{"formula": "(20-1) monoclinic Ag2Ca3In4 surface", "sg": "No. 12", "case": "terminated by half a plane of Ca over Ag", "xc": "DFT-r2SCAN", "workfunction [eV]": 2.9}
{"formula": "AlB2-type zirconium boride", "case": "dilute Sr_Zr", "xc": "DFT-r2SCAN", "remark": "with a chemical potential of -3.19 eV for the replaced atom", "dissolution energy from the elemental solute [eV]": 1.71}
{"formula": "(0001) hexagonal gallium monotelluride surface", "sg": "No. 194", "case": "terminated by Te over Ga", "xc": "r2SCAN+rVV10", "cleavage energy [meV/Å^2]": 15.0, "average surface stress (fxx + fyy)/2 (positive in tension) [N/m]": 0.0}
{"formula": "zinc-blende ZnTe", "case": "As hopping between interstitial positions, 1+ charge state", "xc": "DFT-r2SCAN", "remark": "this method missed its lab check", "activation energy for 3D migration [eV]": 0.73}
{"formula": "orthorhombic anhydrous zinc sulfate (ZnSO4)", "sg": "No. 62", "case": "small hole polaron", "xc": "DFT-r2SCAN", "remark": "By its imaginary polar vibration the perfect crystal would distort at 0 K, and these numbers are for the undistorted form", "self-trapping energy [eV]": 0.97, "energy level above the valence band maximum [eV]": 2.72, "distortion energy E_dist [eV]": 1.75, "hopping energy barrier E_hop [eV]": 0.29}
{"formula": "ferropseudobrookite (ferrous dititanate)", "case": "(001) surface plane, terminated by FeO over O, from the bulk band edges", "xc": "DFT-HSE06", "CBM depth below vacuum [eV]": 2.2}
{"formula": "monoclinic indium gallium zinc oxide (InGaZnO4)", "sg": "No. 10", "case": "H_i-Al_Ga, an ordered alloy", "xc": "DFT-HSE06", "remark": "shallow levels aren't counted", "charge state stable across the entire band gap [e]": 1}
{"formula": "orthorhombic As3Ga5S3", "sg": "No. 25", "case": "Vac_As, site 1c at 0.5 0 0.26, in the growth that favours it most", "xc": "r2SCAN with HSE06 band edges", "remark": "further charges may be stable", "E_form at the VBM (q = -3) [eV]": 5.97}
{"formula": "(011) orthorhombic Al2MgPdPt2Zr3 surface", "sg": "No. 38", "case": "terminated by Mg over Pt", "xc": "DFT-r2SCAN", "workfunction [eV]": 4.0}
{"formula": "Cu2HgGe0.267Sn0.733S4", "sg": "No. 121", "case": "chemically disordered alloy", "xc": "DFT-HSE06", "calculated band gap [eV]": 0.8}
{"formula": "Sr2NdTaO6", "sg": "P21/c", "case": "Ta on Nd's site", "xc": "r2SCAN with HSE06 band edges", "emission FWHM at 300 K for hole capture in charge state +1 [eV]": 0.72}
{"formula": "rutile (titanium(IV) oxide)", "case": "Nb_Ti-Al_Ti", "xc": "DFT-HSE06", "remark": "sensitive to the host's soft mode", "Eb for Al_Ti^{+} + Nb_Ti^{+} -> (Al_Ti–Nb_Ti)^{2+} (isolated defects minus complex) [eV]": 0.05, "Eb for Al_Ti^{0} + Nb_Ti^{+} -> (Al_Ti–Nb_Ti)^{+} (isolated defects minus complex) [eV]": 0.06, "Eb for Al_Ti^{-} + Nb_Ti^{+} -> (Al_Ti–Nb_Ti)^{0} (isolated defects minus complex) [eV]": 0.02, "Eb for Al_Ti^{-} + Nb_Ti^{0} -> (Al_Ti–Nb_Ti)^{-} (isolated defects minus complex) [eV]": 0.11}
{"formula": "BiCdS2Br", "sg": "C2/m", "case": "Bi vacancy, in the growth that favours it most", "xc": "r2SCAN with HSE06 band edges", "E_form at the VBM (q = -3) [eV]": 6.38}
{"formula": "TeO2", "sg": "Fdd2", "case": "Sn on Te's site", "xc": "r2SCAN with HSE06 band edges", "remark": "further charges may be stable", "emission FWHM at 300 K for hole capture in charge state -1 [eV]": 0.67}
{"formula": "(100) Heusler Pd2SnTi surface", "case": "terminated by half a plane of Pd over TiSn", "xc": "DFT-r2SCAN", "average surface stress (fxx + fyy)/2 (positive in tension) [N/m]": 2.2}
{"formula": "monoclinic S6Sc5", "sg": "No. 12", "case": "Mn as a dilute alloying solute", "xc": "DFT-r2SCAN", "remark": "it replaces Sc; with a chemical potential of -2.12 eV for the replaced atom", "dissolution energy from the elemental solute [eV]": 0.24}